compound	space group	system	functional	remark	substitution energy [eV]
Ni₂AuGa	P4/mmm	Pb_Ga defect, 1/8 substitution	HSE	-	1.45
Sc4InSnC2	P-6m2	La substituting for Sc (site 1 of 2), 1 in 16	mBEEF	doubtful: it includes the strain energy of another functional's geometry	1.59
Sc₅GeTe₅	P1̄	Se_Te defect (site 3 of 3), 1/15 substitution	GGA-PBEsol	-	-0.75
orthorhombic Sb2Se3	Pnma	I substituting for Se (3-fold site), 1 in 24	rev-vdW-DF2	-	0.15
Cs₄Cl₃Br	Cmmm	S_Cl defect (site 2 of 2), 1/12 substitution	GGA-PBEsol	-	3.44
In₅GaP₄As₂	P4̄m2	Ge_P defect (next to 4 In), 1/8 substitution	LDA	-	1.27
Ca2SnO4	Pbam	Gd substituting for Ca, 1 in 8	GGA-PBEsol	-	0.03
mitrofanovite Pt₃Te₄	-	Ag_Pt defect (next to 3 Pt and 3 Te), 1/12 substitution	r²SCAN+SOC	doubtful: it includes the strain energy of another functional's geometry	1.19
CdHgZnTe₃	P3m1	Ga_Zn defect (site 2 of 2), 1/8 substitution	HSE	doubtful: it includes the strain energy of another functional's geometry	1.08
Co₂AuSe₄	I4₁/amd	Cl_Se defect, 1/16 substitution	HSE	-	-0.31
ScCu5Ga7	Cm	Zn substituting for Ga (next to 4 Cu, 9 Ga and 1 Sc), 1 in 14	LDA	doubtful: it includes the strain energy of another functional's geometry	0.00
Cd₈S₄SeTe₃	Pm	P_S defect (site 2 of 4), 1/8 substitution	r²SCAN+D4	-	2.14
ZnAl2O4 spinel	Fd-3m	Pd substituting for Al, 1 in 8	HSE	-	7.62
CV₂	P3̄m1	Y_V defect, 1/18 substitution	r²SCAN+SOC	-	3.02
Rb₂PbSnF₆	R3	S_F defect (next to 1 Sn), 1/24 substitution	GGA-PBEsol	doubtful	3.51
Y₂CS	R3̄m	N_C defect, 1/7 substitution	GGA-PBEsol	-	-2.97
Cd₂HgSeTe₂	P3m1	Sb_Se defect (site 1 of 2), 1/6 substitution	r²SCAN	-	2.09
CuAlTe₂	I4̄2d	Ge_Cu defect, 1/8 substitution	GGA-PBEsol	-	2.35
Ru₂Cl₅I	Amm2	Pt_Ru defect, 1/8 substitution	r²SCAN+rVV10	-	0.79
SrZn₃Ga	I4mm	Al_Ga defect, 1/5 substitution	PET-MAD-S 1.6 (machine-learned potential)	-	0.43
SnGeSi₄	P3m1	In_Ge defect (next to 1 Ge and 3 Si), 1/6 substitution	SG4	doubtful: it includes the strain energy of another functional's geometry	0.58
SrLaAuSTe₂	Cmcm	Na_Sr defect, 1/6 substitution	SevenNet-0 (machine-learned potential)	-	1.73
ZrI2Cl	Amm2	Br substituting for I (site 2 of 3), 1 in 16	LDA	doubtful: it includes the strain energy of another functional's geometry	-0.41
Sc₄Ru₇Ge₆	Im3̄m	As_Ge defect, 1/12 substitution	LDA	doubtful: it includes the strain energy of another functional's geometry	-0.54
CsSnSb	P3m1	Te_Sb defect, 1/9 substitution	MACE-MPA-0 (machine-learned potential)	-	-0.51
Cu₃Ge	P6₃/mmc	Li_Cu defect, 1/18 substitution	GGA-PBEsol	-	-0.55
CeSb	Fm-3m	Pb substituting for Sb, 1 in 16	PET-OMat-S (machine-learned potential)	-	1.47
Y₄Zn₃Al	Pmmm	Hf_Y defect (next to 2 Al and 6 Zn), 1/16 substitution	r²SCAN+SOC	-	0.73
RbMnO4	Pnma	Tc substituting for Mn, 1 in 4	GGA-PBEsol	-	-0.89
Ga₆AsSb₅	R3	Pb_Ga defect (site 4 of 4), 1/12 substitution	vdW-DF2	doubtful: it includes the strain energy of another functional's geometry	0.99
Cd₂GeAs₄	Pnma	Sb_Ge defect, 1/4 substitution	PBEsol+D3	doubtful: it includes the strain energy of another functional's geometry	0.82
La₄CuZn	P4/mmm	Ni_Cu defect, 1/4 substitution	MACE-MPA-0 (machine-learned potential)	-	-0.14